PET-MAD-S 1.6 (machine-learned potential) predicts that rhombohedral CMoSiZr (space group R3m, #160) has an elastic constant C44 of 106.6 GPa, a Poisson's ratio (Hill average) of 0.287, a longitudinal speed of sound in a polycrystal of 6.918 km/s, a transverse speed of sound in a polycrystal of 3.783 km/s and an elastic Debye temperature of 515.6 K. PBEsol predicts that fluorite-type CoSi2 (space group Fm-3m, #225) has an elastic constant C44 of 91.59 GPa, a Poisson's ratio (Hill average) of 0.337, a longitudinal speed of sound in a polycrystal of 7.565 km/s, a transverse speed of sound in a polycrystal of 3.754 km/s and an elastic Debye temperature of 539.1 K. As measured, it has a C44 of 84 GPa (single crystal, 298 K, ultrasonic) and a Debye temperature of 510 K. SevenNet-0 (machine-learned potential) predicts that trigonal CoFe2Mn (space group P3m1, #156) has an elastic constant C44 of 75.97 GPa, a Poisson's ratio (Hill average) of 0.281, a longitudinal speed of sound in a polycrystal of 5.691 km/s, a transverse speed of sound in a polycrystal of 3.140 km/s and an elastic Debye temperature of 472.3 K. PBEsol predicts that hexagonal AlAs3GaIn (space group P63mc, #186) has an elastic constant C44 of 26.58 GPa, a Poisson's ratio (Hill average) of 0.278, a Vickers hardness (empirical estimate) of 5.073 GPa, a longitudinal speed of sound in a polycrystal of 4.707 km/s, a transverse speed of sound in a polycrystal of 2.610 km/s and an elastic Debye temperature of 298.1 K.